Simulation summary

Within HSE06, a neutral Sr-site vacancy (V(Sr)) (7-fold site) in Ga3Sr2 in Cmcm, #63 (periodic cell with 50 atoms) is found to have a density of states within about 0.4 eV of the Fermi level of 0.483 states/eV per atom.